First-principles data

barium sulfide (100) (Fm3̄m) deposited on indium phosphide (110) (F4̄3m) by r2SCAN+rVV10 with HSE06 band edges -> valence offset (film less substrate) -0.885 eV, conduction offset (film less substrate) 0.799 eV
yttrium disilicide (112̄0) (P6/mmm)/gallium arsenide (111)A (F4̄3m) interface, coincidence cell 3 by r2SCAN+rVV10 -> shortest distance across 2.58 Å
aluminum antimonide (110) (F4̄3m)/manganese phosphorus trisulfide (001) (C2/m) interface by r2SCAN+rVV10 -> work of separation 0.190 J/m², shortest distance across 3.72 Å, interface dipole 0.0309 eV
Ir(111) on LaInO3(100) (orthorhombic perovskite structure) by r2SCAN+rVV10 -> spacing 2.04 Å
R-3m LiPb(01-12) on I4/mcm Mo5Si3(110) by r2SCAN+rVV10 -> work of separation 2.09 J/m², shortest distance across 2.81 Å, contact potential -0.849 eV
titanium nitride (100) (Fm3̄m)/boron subarsenide (101̄1) (R3̄m) interface by r2SCAN+rVV10 (remark: this method failed a lab check: work of separation) -> work of separation 1.50 J/m²
Fm-3m NiSi2(111) on R-3c AlF3(10-11) by r2SCAN+rVV10 -> shortest distance across 1.80 Å, interface dipole -2.52 eV
zirconia(110) (Fm3̄m)/indium antimonide (110) (F4̄3m) interface, coincidence cell 2 by r2SCAN+rVV10 -> work of separation 0.800 J/m², shortest distance across 2.06 Å, interface dipole -1.24 eV
a-Si₀.₈Sc₀.₂O₁.₉/gallium nitride interface by r2SCAN with hybrid band edges (remark: a learned potential made the glass; this method failed a lab check: barrier for electrons) -> electron barrier 4.16 eV
magnesium diboride (101̄1) (P6/mmm)/palladium diselenide (001) (Pbca) interface by r2SCAN+rVV10 -> shortest distance across 2.00 Å, interface dipole -1.25 eV
tin tungstate (110) (Pnna)/bismuth vanadate (110) (C2/c) interface by r2SCAN+rVV10 -> work of separation 0.589 J/m², shortest distance across 2.20 Å, interface dipole 1.05 eV
P4/mmm FePt(101) on I-42d AgAlSe2(101) by r2SCAN+rVV10 with HSE06 band edges (remark: this method failed a lab check: a barrier's change between two metals on one substrate) -> electron barrier 0.745 eV, hole barrier 1.57 eV
Pm-3m MgPd(110) on Fm-3m TiN(100) by r2SCAN+rVV10 -> work of separation 1.54 J/m², shortest distance across 2.37 Å, contact potential 1.40 eV
Lu on Cd2SeTe(110) by r2SCAN -> interface energy -2.75 J/m²
FeNi(001) (P4/mmm)/titanium carbide (100) (Fm3̄m) interface, coincidence cell 2 by r2SCAN+rVV10 -> work of separation 3.39 J/m², shortest distance across 2.13 Å, contact potential 0.415 eV
aluminum(111) (Fm3̄m)/terbium phosphate (110) (I4₁/amd) interface by r2SCAN+rVV10 (remark: this method failed a lab check: work of separation) -> work of separation 0.558 J/m²
Al₃Y/a-Al₂O₃ stack by r2SCAN (remark: a learned potential made the glass) -> work function of the parted electrode 3.31 eV, unrelaxed work of separation 1.89 J/m²
lanthanum indate (001) (Pnma) deposited on SrN₆(011) (Fddd) by r2SCAN+rVV10 with HSE06 band edges -> valence offset (film less substrate) 0.114 eV, conduction offset (film less substrate) -0.451 eV
β-Al₀.₂₅In₀.₂₅Ga₁.₅O₃/β-(In₀.₁₂₅Ga₀.₈₇₅)₂O₃ (substrate: β-Ga₂O₃(001)) by a dielectric-dependent hybrid + spin-orbit coupling -> electron barrier from the first layer into the second -0.164 eV, calculated first layer's gap 5.04 eV, calculated second layer's gap 4.86 eV
MgRh₂O₄(100) (Fd3̄m) covered by rhodium(100) (Fm3̄m) by r2SCAN+rVV10 with HSE06 band edges (remark: this method failed a lab check: a barrier's change between two metals on one substrate) -> electron barrier 1.72 eV, hole barrier 1.39 eV
Pm-3m Ca3BiN(110) on P-4m2 InGaP2(100) [zincblende (110)] by r2SCAN+rVV10 with HSE06 band edges -> valence offset (film less substrate) 0.717 eV, conduction offset (film less substrate) -0.355 eV
InGa₃N₄(010) (Cm) [wurtzite (11-20)]/zinc oxide (112̄0) (P6₃mc) interface by r2SCAN+rVV10 -> work of separation 3.34 J/m², shortest distance across 1.93 Å, interface dipole -0.0412 eV
Mg₃NF₃(100) (Pm3̄m) deposited on germanium(100) (Fd3̄m), coincidence cell 4 by r2SCAN+rVV10 with HSE06 band edges -> valence offset (film less substrate) -3.30 eV, conduction offset (film less substrate) 1.51 eV
tantalum nitride contact to Ga₂AsSb(001) by r2SCAN with HSE06 band edges (remark: this method failed a lab check: a barrier's change between two contacts on one III–V crystal; this method failed a lab check: a barrier's change between two nitrides or other such compounds on Si or Ge) -> electron barrier 0.394 eV, hole barrier 0.0173 eV
AlTaO₄ (C2/m) by evGW0 -> calculated band gap 7.1 eV
anatase-type titanium dioxide (101)/ruthenium(0001) interface by r2SCAN+rVV10 with HSE06 band edges -> electron barrier 0.231 eV; vs experimental value: Ru on TiO2 (rutile): Schottky barrier for electrons = 0 eV (n-type, in hydrogen atmosphere)
LaGa₂(0001) (P6/mmm)/SrSn₂As₂(0001) (R3̄m) interface by r2SCAN+rVV10 -> work of separation 1.63 J/m², shortest distance across 3.34 Å, contact potential -0.384 eV
hafnium germanate (001) (I4₁/a) deposited on cadmium bromide (0001) (P6₃mc) [4H polytype] by r2SCAN+rVV10 with HSE06 band edges -> valence offset (film less substrate) -1.02 eV, conduction offset (film less substrate) 1.33 eV
Pm-3m LaSn3(100) on Fm-3m TaN(100) by r2SCAN+rVV10 -> work of separation 1.50 J/m², shortest distance across 2.57 Å, contact potential 0.100 eV
AgLaOS(001) (P4/nmm) deposited on barium titanate (100) (P4mm), coincidence cell 2 by r2SCAN+rVV10 with HSE06 band edges -> valence offset (film less substrate) 1.36 eV, conduction offset (film less substrate) 0.471 eV
nickel monoaluminide (110) (Pm3̄m)/yttrium indium oxide (112̄0) (P6₃cm) interface by r2SCAN+rVV10 -> shortest distance across 1.86 Å, interface dipole 1.61 eV
Im-3m V(100) on Fm-3m Cu(111) by r2SCAN+rVV10 -> work of separation 3.33 J/m², shortest distance across 2.37 Å, contact potential -1.20 eV